Simulation summary

trinickel silicide (Ni3Si) (Pm-3m), point defect W_i
functional: RPBE on r2SCAN geometries
remark: not checked against measurements; it pushes an atom of Ni off its site
W defect formation energy (reference: elemental bulk W): 4.41 eV

V2AlC (P63/mmc), Rh on V's site
functional: r²SCAN
remark: not checked against measurements
solution energy of Rh relative to bulk Rh and bulk V: 1.26 eV

AlTi2C (P63/mmc), bound N–vacancy pair, with the vacancy on the C site,, N next to 6 Ti, including the vacancy's formation, N taken from NH3 with release of H2, removed C referred to the pure element
functional: PBEsol on rescaled r2SCAN geometries
remark: not checked against measurements
solution energy without ZPE correction: -1.09 eV
solution energy including r2SCAN zero-point energy: -1.50 eV

niobium disilicide (NbSi2) (P6222), point defect Ir_i
functional: PBEsol on r2SCAN geometries
remark: not checked against measurements
Ir defect formation energy (reference: elemental bulk Ir): 2.42 eV